DFT results

We ran PET-MAD-S 1.6+D3(BJ) (machine-learned potential) on Ag4Cu4Ti2SeS7 in Cm (far pair) and found that its pair interaction energy E$_{int}$ (negative values indicate attraction) is -0.004 eV. When monoclinic Pb$_4$O$_7$Br in C2/m, No. 12 (pair in the far arrangement) is calculated with DFT (LDA) (remark: doubtful: it includes the strain energy of another functional's geometry), the pair interaction energy E$_{int}$ (negative values indicate attraction) is -0.598 eV. When triclinic Pt$_3$BSi$_8$P$_6$ in P1, No. 1 (dopants on nearby sites) is calculated with DFT-r2SCAN (remark: doubtful), the pair interaction energy E$_{int}$ (negative values indicate attraction) is -0.009 eV. When triclinic NbSi$_7$N$_8$O$_4$ in P1, No. 1 (pair in the far arrangement) is calculated with HISS (remark: doubtful: it includes the strain energy of another functional's geometry), the pair interaction energy E$_{int}$ (negative values indicate attraction) is -0.445 eV.